Simulation summary

According to MACE-MPA-0 (machine-learned potential), a neutral Se vacancy (3-fold site) in Ga2SSe2 in Cm (30-atom cell, from the pure elements) has an E_form of 2.78 eV.

At the r2SCAN level, a neutral Ge-on-Sn antisite in SnGe7 in Imm2 (32-atom cell, Ge-rich) shows an E_form of 0.16 eV.

According to PBEsol, V_Sc⁰ (6-fold site) in tetragonal Sc3BC3 in P4/mmm, no. 123 (28-site supercell, all Δμ = 0 relative to the elemental phases) has an E_form of 7.66 eV.

At the MACE-MPA-0 (machine-learned potential) level, V_Y⁰ (next to 4 Pt and 8 Si) in orthorhombic Y2PtSi3 (yttrium platinum silicide) in Fmmm, no. 69 (24-site supercell, all Δμ = 0 relative to the elemental phases) shows an E_form of 4.17 eV.

At the r²SCAN+rVV10 level, a neutral Sb vacancy (site 3 of 3) in ScSb3Se4Te2 in P1 (30-atom cell, from the pure elements) (remark: doubtful: it includes the strain energy of another functional's geometry) shows an E_form of 1.82 eV.

According to MACE-MPA-0 (machine-learned potential), V_Ag⁰ in tetragonal Au-Ag compound Au5Ag in P4/mmm, no. 123 (in the silver-rich limit, using a cell of 24 atoms) has an E_form of 0.75 eV.

According to r²SCAN+D3(BJ)-ATM, As_P⁰ (next to 3 Al and 1 In) in monoclinic In5Al3P3As5 in Pm, no. 6 (32-site supercell, all Δμ = 0 relative to the elemental phases) has an E_form of 0.06 eV.

At the HSE06 level, Se_i⁰ in hexagonal Sc6PtSe2 (scandium platinum selenide) in P-62m, no. 189 (27-site supercell, all Δμ = 0 relative to the elemental phases) (remark: doubtful: it includes the strain energy of another functional's geometry) shows an E_form of -0.29 eV.

According to LDA, a neutral Ag vacancy (next to 9 Ag and 3 Cu) in Ag2Cu2Al3 in R3m (28-atom cell, from the pure elements) (remark: doubtful: it includes the strain energy of another functional's geometry) has an E_form of 1.24 eV.

According to r²SCAN-L, Y_i⁰ in tetragonal Y2TaNbSi2 (yttrium tantalum niobium silicide) in P-4m2, no. 115 (24-site supercell, all Δμ = 0 relative to the elemental phases) (remark: doubtful: it includes the strain energy of another functional's geometry) has an E_form of 3.98 eV.

At the rVV10 level, Sn_i⁰ in monoclinic TiSnTaS6 (titanium tin tantalum sulfide) in Cm, no. 8 (27-site supercell, all Δμ = 0 relative to the elemental phases) shows an E_form of 0.74 eV.

According to r2SCAN, Zn_La⁰ (site 1 of 2) in orthorhombic La-Zn-Al compound LaZnAl in Imm2, no. 44 (24-site supercell, all Δμ = 0 relative to the elemental phases) has an E_form of 2.21 eV.

According to PET-OMat-S (machine-learned potential), V_S⁰ (2-fold site) in monoclinic GaAlS2Se in Cm, no. 8 (30-site supercell, all Δμ = 0 relative to the elemental phases) has an E_form of 1.79 eV.

According to HSE06, a neutral N interstitial in InGaZnO4 in R3m (28-atom cell, from the pure elements) (remark: doubtful: it includes the strain energy of another functional's geometry) has an E_form of 4.96 eV.

According to r2SCAN, Nb_W⁰ in cubic Nb-W-Al compound Nb6WAl in Pm-3, no. 200 (32-site supercell, all Δμ = 0 relative to the elemental phases) has an E_form of 0.15 eV.

At the r2SCAN level, a neutral O interstitial in BaIr2O6 in P-31m (27-atom cell, from the pure elements) shows an E_form of 0.92 eV.

At the HSE06 level, V_Sr⁰ (10-fold site) in tetragonal Sr4Au2N (strontium gold nitride) in I4/mmm, no. 139 (35-site supercell, all Δμ = 0 relative to the elemental phases) (remark: doubtful: it includes the strain energy of another functional's geometry) shows an E_form of 1.78 eV.

According to r2SCAN, Sb_i⁰ in tetragonal Ti5In2Sb (titanium indium antimonide) in I4/mmm, no. 139 (32-site supercell, all Δμ = 0 relative to the elemental phases) has an E_form of 3.81 eV.

According to MS-B86bl, O_i⁰ in tetragonal Ca5Sn2Sb (calcium tin antimonide) in I4/mcm, no. 140 (32-site supercell, all Δμ = 0 relative to the elemental phases) (remark: doubtful: it includes the strain energy of another functional's geometry) has an E_form of -5.24 eV.

At the PET-MAD-S 1.6 (machine-learned potential) level, V_Cu⁰ (5-fold site) in tetragonal La-Cu-Ga compound LaCu3Ga4 in P4/mmm, no. 123 (32-site supercell, all Δμ = 0 relative to the elemental phases) shows an E_form of 0.66 eV.

At the r²SCAN-L level, a neutral Ir vacancy in IrRh2NiAl4 in R-3m (32-atom cell, from the pure elements) (remark: doubtful: it includes the strain energy of another functional's geometry) shows an E_form of 1.58 eV.

According to LDA, V_Ni⁰ (site 4 of 5) in monoclinic PtNi5GeSi5 in Pm, no. 6 (24-site supercell, all Δμ = 0 relative to the elemental phases) (remark: doubtful: it includes the strain energy of another functional's geometry) has an E_form of 1.65 eV.

At the r2SCAN level, V_Pt⁰ (next to 4 Au and 8 Pt) in tetragonal Pt-Au-Ga compound Pt6AuGa in P4/mmm, no. 123 (32-site supercell, all Δμ = 0 relative to the elemental phases) shows an E_form of 1.03 eV.

According to HSE06, Pt_Y⁰ in tetragonal Y-Pt-Bi compound Y2Pt2Bi in P4/mbm, no. 127 (30-site supercell, all Δμ = 0 relative to the elemental phases) (remark: doubtful: it includes the strain energy of another functional's geometry) has an E_form of 3.04 eV.